Calculated properties

crystal	space group	case	method	remark	surface energy σ [J m⁻²]
Ti3Ga (111) surface	Pm-3m	t_film = 13.7 Å	WC	doubtful: it includes the strain energy of another functional's geometry	2.1
Ba5Zn4Ga (110) surface	P4/mmm	t_film = 11.3 Å	DFT-HSE06	doubtful: it includes the strain energy of another functional's geometry	0.4
SrNbO3 (11-20) surface	R-3c	t_film = 5.7 Å	DFT-r2SCAN	-	1.4
Ta5Pt (110) surface	C2/m	t_film = 12.7 Å	r2SCAN+SOC	doubtful: it includes the strain energy of another functional's geometry	2.9
Hf2AlSi2 (100) surface	Immm	t_film = 5.7 Å	DFT-r2SCAN	-	2.0
BaCaF2 (10-10) surface	R-3m	t_film = 3.8 Å	DFT-PBEsol	-	0.5
Cr8N (100) surface	P42/mnm	t_film = 16.5 Å	DFT-HSE06	doubtful: it includes the strain energy of another functional's geometry	3.4
Cu3Au-type TaIr3 (311) surface	-	t_film = 7.0 Å	DFT (LDA)	doubtful: it includes the strain energy of another functional's geometry	4.3